Calculated properties

r²SCAN predicts that LuO4Y (space group No. 8) (remark: signs depend on the cell's orientation) has an ions' part of the Pockels coefficient (r33) of -0.43 pm/V, an ions' part of the Pockels coefficient (r11) of 0.05 pm/V, an ions' part of the Pockels coefficient (r13) of -0.07 pm/V, an ions' part of the Pockels coefficient (r53) of 0.16 pm/V, an ions' part of the Pockels coefficient (r42) of 0.22 pm/V and an ions' part of the Pockels coefficient (r21) of 0.12 pm/V.

r²SCAN gives AgCu2VSe4 (space group P-42m) (remark: signs depend on the cell's orientation) an ions' part of the Pockels coefficient (r63) of -0.38 pm/V and an ions' part of the Pockels coefficient (r41) of -0.23 pm/V.

r²SCAN gives LiCdBO3 (space group P-6) (remark: signs depend on the cell's orientation) an ions' part of the Pockels coefficient (r11) of -0.29 pm/V and an ions' part of the Pockels coefficient (r22) of -0.55 pm/V.

r2SCAN and r2SCAN+rVV10 predicts that magnesium gallium aluminum selenide (MgGaAlSe4) (space group No. 82) (remark: signs depend on the cell's orientation) has an ions' part of the Pockels coefficient (r41) of -0.37 pm/V, an ions' part of the Pockels coefficient (r63) of 0.21 pm/V, an ions' part of the Pockels coefficient (r13) of 0.14 pm/V and an ions' part of the Pockels coefficient (r51) of -0.08 pm/V.